According to PBEsol, the polar Pca2₁ phase of Hf₀.₅Zr₀.₅O₂ with 12.5 cat.% La and 12.5 cat.% Nb (stress-free, one quasi-random Hf12Zr12La4Nb4O64 cell) (remark: not checked against measurements; uncertain, as one strain is very soft) has a Hill average of the bulk modulus, K_H of 123 GPa and a polycrystalline shear modulus in the Hill approximation of 74 GPa.
According to r2SCAN+rVV10, monoclinic (P21/c) Hf0.5Zr0.5O2 with Al on 6.25% of the cation sites, Y on 6.25% of the cation sites and compensating vacancies on 3.12% of the O sites (stress-free, one quasi-random Hf14Zr14Al2Y2O62 cell) (remark: not checked against measurements) has a Hill average of the bulk modulus, K_H of 174 GPa and a polycrystalline shear modulus in the Hill approximation of 88 GPa.
According to r2SCAN, La-substituted polar orthorhombic Hf₀.₅Zr₀.₅O₂ with La on 6.25% of cation sites and 1.56% of the O sites vacant to compensate it (stress-free, one quasi-random Hf15Zr15La2O63 cell) (remark: not checked against measurements) has a Hill average of the bulk modulus, K_H of 196 GPa and a polycrystalline shear modulus in the Hill approximation of 99 GPa.
According to LDA, Zn-substituted polar orthorhombic ZrO₂ with Zn on 6.25% of cation sites and 3.12% of the O sites vacant to compensate it (stress-free, one quasi-random Zr30Zn2O62 cell) (remark: not checked against measurements) has a Hill average of the bulk modulus, K_H of 206 GPa and a polycrystalline shear modulus in the Hill approximation of 86 GPa.
According to LDA, Sr-substituted polar orthorhombic ZrO₂ with Sr on 3.12% of cation sites and 1.56% of the O sites vacant to compensate it (stress-free, one quasi-random Zr31SrO63 cell) (remark: not checked against measurements) has a Hill average of the bulk modulus, K_H of 214 GPa and a polycrystalline shear modulus in the Hill approximation of 102 GPa.
At the r2SCAN+rVV10 level, ZrO₂:Ce (Pca2₁, Ce on 18.8% of cation sites) (stress-free, one quasi-random Zr26Ce6O64 cell) (remark: not checked against measurements) shows a Hill average of the bulk modulus, K_H of 210 GPa and a polycrystalline shear modulus in the Hill approximation of 93 GPa.
According to r2SCAN, the polar Pca2₁ phase of ZrO₂ with 12.5 cat.% Al and 12.5 cat.% Ta (stress-free, one quasi-random Zr24Al4Ta4O64 cell) (remark: not checked against measurements; uncertain, as one strain is very soft) has a Hill average of the bulk modulus, K_H of 136 GPa and a polycrystalline shear modulus in the Hill approximation of 70 GPa.
At the HSE06 level, o-HfO₂ (Pca2₁, polar) with 4.69% of O sites vacant and uncompensated (stress-free, Hf32O61 cell) (remark: not checked against measurements) shows a Hill average of the bulk modulus, K_H of 210 GPa and a polycrystalline shear modulus in the Hill approximation of 115 GPa.
At the r2SCAN+rVV10 level, monoclinic P21/c HfO₂ with uncompensated V_O on 6.25% of the O sites (stress-free, Hf32O60 cell) (remark: not checked against measurements) shows a Hill average of the bulk modulus, K_H of 165 GPa and a polycrystalline shear modulus in the Hill approximation of 98 GPa.
According to r2SCAN, polar orthorhombic (Pca21) Hf0.75Zr0.25O2 with Sr on 3.12% of the cation sites and compensating vacancies on 1.56% of the O sites (stress-free, one quasi-random Hf23Zr8SrO63 cell) (remark: not checked against measurements) has a Hill average of the bulk modulus, K_H of 207 GPa and a polycrystalline shear modulus in the Hill approximation of 107 GPa.
At the r2SCAN+rVV10 level, m-phase HfO₂ (P21/c) with a zirconium content of 25% of all cations (stress-free, one quasi-random Hf24Zr8O64 cell) (remark: not checked against measurements) shows a Hill average of the bulk modulus, K_H of 186 GPa and a polycrystalline shear modulus in the Hill approximation of 102 GPa.
At the r2SCAN level, Sc,F-codoped polar orthorhombic Hf₀.₅Zr₀.₅O₂ (Pca2₁) with Sc on 6.25% of cation sites and F on 3.12% of anion sites (stress-free, one quasi-random Hf15Zr15Sc2O62F2 cell) (remark: not checked against measurements) shows a Hill average of the bulk modulus, K_H of 210 GPa and a polycrystalline shear modulus in the Hill approximation of 110 GPa.
At the r2SCAN+rVV10 level, Be-doped monoclinic Hf₀.₅Zr₀.₅O₂ (P21/c) with Be on 9.38% of cation sites and charge-compensating vacancies on 4.69% of O sites (stress-free, one quasi-random Zr15Hf14Be3O61 cell) (remark: not checked against measurements) shows a Hill average of the bulk modulus, K_H of 178 GPa and a polycrystalline shear modulus in the Hill approximation of 85 GPa.
At the r2SCAN+rVV10 level, Mo-doped m-ZrO₂ (space group P21/c), 12.5% Mo and 6.25% charge-compensating vacancies on the cation sites (stress-free, one quasi-random Zr26Mo4O64 cell) (remark: not checked against measurements) shows a Hill average of the bulk modulus, K_H of 139 GPa and a polycrystalline shear modulus in the Hill approximation of 74 GPa.
At the r2SCAN+rVV10 level, tetragonal (P42/nmc) Hf0.5Zr0.5O2 with Lu on 12.5% of the cation sites and Ta on 12.5% of the cation sites (stress-free, one quasi-random Hf12Zr12Lu4Ta4O64 cell) (remark: not checked against measurements) shows a Hill average of the bulk modulus, K_H of 195 GPa and a polycrystalline shear modulus in the Hill approximation of 67 GPa.
At the r2SCAN+rVV10 level, Be-substituted polar orthorhombic ZrO₂ with Be on 6.25% of cation sites and 3.12% of the O sites vacant to compensate it (stress-free, one quasi-random Zr30Be2O62 cell) (remark: not checked against measurements) shows a Hill average of the bulk modulus, K_H of 192 GPa and a polycrystalline shear modulus in the Hill approximation of 93 GPa.
According to r2SCAN+rVV10, Co-substituted polar orthorhombic ZrO₂ with Co on 6.25% of cation sites and 3.12% of the O sites vacant to compensate it (stress-free, one quasi-random Zr30Co2O62 cell) (remark: not checked against measurements) has a Hill average of the bulk modulus, K_H of 196 GPa and a polycrystalline shear modulus in the Hill approximation of 94 GPa.
According to r2SCAN+rVV10, the polar Pca2₁ phase of Hf₀.₅Zr₀.₅O₂ with 3.12 cat.% Sc and 3.12 cat.% P (stress-free, one quasi-random Hf15Zr15ScPO64 cell) (remark: not checked against measurements) has a Hill average of the bulk modulus, K_H of 205 GPa and a polycrystalline shear modulus in the Hill approximation of 103 GPa.
According to r2SCAN, polar orthorhombic (Pca21) ZrO2 with La on 3.12% of the cation sites and F on 1.56% of the anion sites (stress-free, one quasi-random Zr31LaO63F cell) (remark: not checked against measurements) has a Hill average of the bulk modulus, K_H of 198 GPa and a polycrystalline shear modulus in the Hill approximation of 101 GPa.
At the r2SCAN+rVV10 level, Hf₀.₅Zr₀.₅O₂:Si (Pca2₁, Si on 3.12% of cation sites) (stress-free, one quasi-random Zr16Hf15SiO64 cell) (remark: not checked against measurements) shows a Hill average of the bulk modulus, K_H of 216 GPa and a polycrystalline shear modulus in the Hill approximation of 111 GPa.
According to PBEsol, B-substituted polar orthorhombic Hf₀.₅Zr₀.₅O₂ with B on 6.25% of cation sites and 1.56% of the O sites vacant to compensate it (stress-free, one quasi-random Hf15Zr15B2O63 cell) (remark: not checked against measurements; uncertain, as one strain is very soft) has a Hill average of the bulk modulus, K_H of 193 GPa and a polycrystalline shear modulus in the Hill approximation of 85 GPa.
At the HSE06 level, ZrO₂:Ce (Pca2₁, Ce on 9.38% of cation sites) (stress-free, one quasi-random Zr29Ce3O64 cell) (remark: not checked against measurements) shows a Hill average of the bulk modulus, K_H of 205 GPa and a polycrystalline shear modulus in the Hill approximation of 101 GPa.
At the PBEsol level, Pca2_1 HfO₂ with 12.5 cat.% Al filling consecutive cation layers one by one along the a axis and compensating V_O on 3.12% of O sites (stress-free, Hf28Al4O62 cell) (remark: not checked against measurements; uncertain, as one strain is very soft) shows a Hill average of the bulk modulus, K_H of 171 GPa and a polycrystalline shear modulus in the Hill approximation of 83 GPa.
According to r2SCAN+rVV10, N-doped tetragonal (P42/nmc) Hf₀.₅Zr₀.₅O₂ with N on 3.12% of anion sites and charge-compensating O vacancies on 1.56% of O sites (stress-free, one quasi-random Hf16Zr16O61N2 cell) (remark: not checked against measurements) has a Hill average of the bulk modulus, K_H of 180 GPa and a polycrystalline shear modulus in the Hill approximation of 66 GPa.